Calculated properties

According to DFT-LDA, Hf2Mo2C3Si [P3m1] has an electronic density of states near the Fermi level (within about 0.4 eV) of 0.435 states/eV per atom.

According to r2SCAN meta-GGA, a Co_Cu center in Ni2CuIn2 [P-3m1, no. 164] (1-in-6 replacement) has an electronic density of states near the Fermi level (within about 0.4 eV) of 0.562 states/eV per atom, a spin polarization near E_F of -8.07 % and a largest atomic spin magnetic moment of 2.076 μB.